Computed values

We ran HISS on P on N's site next to a vacancy of N in wurtzite GaN (space group P63mc) (net spin 1 μB at charge +2 and 0 μB at charge +1) (remark: one charge is never the lowest (negative U); such values missed their lab check) and found that its vertical optical emission energy, conduction band to defect, charge +2 before capture is 2.27 eV, its optical ionization energy (vertical) for electron detrapping from charge +1 is 4.05 eV and its vertical absorption energy for exciting a valence band electron to the defect at charge +2 is 1.79 eV.

When a 2-atom Mn cluster on Rh(111) (lowest form found, unreacted with the surface) is calculated with PBEsol (remark: the same calculation in r2SCAN+rVV10 missed its lab check), the binding energy per atom relative to isolated adatoms (positive = bound) is 0.07 eV, the detachment energy of one atom to an isolated adatom is 0.13 eV and the per-atom atomization energy of the supported cluster, to free atoms and the bare surface is 4.05 eV.

When the point defect C(O) in hexagonal lanthanum oxide (space group P-3m1) (μ_tot(q = +6) = 0 μB, μ_tot(q = +5) = 1 μB, q = +5 in a metastable atomic configuration) is calculated with HSE06 + one-dimensional multiphonon theory (remark: it has rearranged away from the named sites; one charge is never the lowest (negative U); an unsure charge correction; one vibration describes it poorly; from an extrapolated curve; other routes probably dominate; such values missed their lab check badly, and real capture can be far faster), the direct nonradiative multiphonon electron capture cross section at T = 300 K, initial charge state +6 is 2.5e-15 cm², the direct nonradiative multiphonon electron capture cross section at T = 150 K, initial charge state +6 is 2e-15 cm², the direct nonradiative multiphonon electron capture cross section at T = 450 K, initial charge state +6 is 3.6e-15 cm², the Cn (300 K, direct multiphonon capture, defect charge q = +6 before capture) is 2.9e-08 cm³/s and the activation energy of the electron capture cross-section near 300 K, charge state +6 is 0.02 eV.

We ran r2SCAN ΔSCF on r2SCAN+rVV10 geometries on an N atom (in C10H24N3W; bonded to C and W, and to Mo of the surface) of reacted W(NtBu)2(NMe2)2 (split into C10H24N3W (on Mo) and C2H6N (on Mo)) on adsorbate-free Mo(110) (coverage 0.65 × 10¹⁴ cm⁻²) (remark: its lab check passed, but had no case like this; other products may be lower) and found that its N 1s binding energy (referenced to the Fermi level, calibrated to one measured line) is 397.29 eV.

We ran DD-PBE0 on HSE06 geometries on Si on Ga's site next to Zn on Ga's site in β-Ga2O3 (space group C2/m) (charge +1, spin 1/2, on the Ga site with 4 O at a mean 1.84 Å and the Ga site with 4 O at a mean 1.84 Å, about C1 symmetry, nucleus: Ga with 4 O at 1.82 to 1.87 Å, 3.25 Å from the atom with the most spin) and found that its atomic spin population (Voronoi partitioning) is -0.003 electrons.

When SiHCl3 adsorbed on Si-terminated CoSi2(111) precovered with 1.3 iPr-amd per nm² (1.49 nm² cell, iPr-amd: N,N'-diisopropylacetamidinate) is calculated with RPBE//rev-vdW-DF2 (remark: the same calculation in rev-vdW-DF2 missed its lab check on clean surfaces), the binding energy to the surface (negative if bound) is 0.25 eV.

We ran LAK on r2SCAN geometries on InAlP2 (P-4m2) with Sn on 12.5% of the Al sites (1.4×10²¹ cm⁻³) (ordered alloy, periodic array of neutral dopants, at the undoped r2SCAN lattice, no spin-orbit coupling) (remark: not checked against measurements; other states lie between the host-like edges) and found that its calculated Δ(EC − EV) on doping for the host-like band edges is -0.025 eV.

When an O atom (bonded to 3 Ga at 1.84 to 1.90 Å) in amorphous In-Ga oxide (In:Ga = 1:2) (defect-free, quenched sample 5) is calculated with HSE06 on r2SCAN geometries (remark: such values missed their lab check; a learned potential made the glass), the NQCC C_Q for ¹⁷O is 6.97 MHz.